{"formula": "Fe3CoMnNi", "sg": "P4mm", "xc": "DFT (r2SCAN)", "magnetic moment per atom [μ_B/atom]": 2.33}
{"formula": "H-type La2Si2O7", "sg": "P-1", "case": "+0.75% uniaxial strain along [010]", "xc": "DFT (PBEsol)", "strain energy [meV per atom]": 0.324, "longitudinal stress in uniaxial tension (+) or compression (−) [GPa]": 1.058}